Crystal, System, Functional, Remark, Ground-state intrinsic atomic orbital (IAO) charge on the oxygen atom [e]
GaN(11̄00) with an overlayer of SiO₂, O atom (bonded to 2 Si at 1.63 to 1.64 Å with an angle of 140°; 4.7 Å from the defect's centre; 5.3 Å into the amorphous SiO2 from the interface) at an O vacancy (charge 0; 4.3 Å into the amorphous SiO2 from the interface) in a stack, HSE06, one small model of the interface, -0.92
amorphous ZrO2 on amorphous Al2O3, O atom (bonded to 3 Al at 1.76 to 1.90 Å; 2.8 Å from the defect's centre; 2.7 Å into the amorphous Al2O3 from the interface) at an O vacancy (charge +2; 4.2 Å into the amorphous Al2O3 from the interface) in a stack, HSE06, one small model of the interface; includes a wider rearrangement of the stack, -0.88